Calculated properties

Formula; Symmetry; Case; Theory; Result
beta-gallium selenide; -; -; AMSET without the carriers' screening of phonons (r2SCAN's bands fitted to HSE06's, with spin-orbit coupling); "share of polar phonons in the pure crystal's scattering of electrons at 600 K 92 %; ratio of the best axis's peak power factor with electrons at 600 K by AMSET to the worst axis's at that doping 2.4; peak power factor with electrons at 600 K by AMSET along the best axis 41.1 μW/(cm K²); conductivity with 10¹⁹ electrons per cm³ at 600 K by AMSET 121 S/cm; mobility with 10¹⁹ electrons per cm³ at 600 K by AMSET 75 cm²/(V s)"
niobium chromium silicide Nb4Cr2Si5; Ibam, no. 72; -; GGA-PBEsol; computed band gap 0.0 eV
Sc4N3; R-3m; (01-15) surface; r²SCAN; surface energy 1.6 J/m²
Rb-Tl-Sn compound RbTl2Sn2; I4/mmm, no. 139; (100) face; r2SCAN+rVV10; work function 3.5 eV
In2SnTe; I-42d; -; HSEsol; formation energy -0.2 eV per atom
La-Y-Pd compound LaYPd4; Cmcm, no. 63; -; phonons alone in r2SCAN, at 300 K; "mean free path of electrons at 300 K in r2SCAN, with any correction for spin-orbit coupling 15.8 nm; phonon-limited resistivity at 300 K 20.40 μΩ cm"
Pb2OSe; P21/m, no. 11; -; DD-r2SCANH with spin-orbit coupling; computed band gap 2.0 eV
Cd3MnTe4; Pmm2; -; Boltzmann equation in r2SCAN; "share of the lattice thermal conductivity that is tunnelling between modes at 300 K by the Boltzmann equation in r2SCAN 1.49 %; mean width of the phonons, as a share of their frequency, at 300 K by the Boltzmann equation in r2SCAN 2.00 %"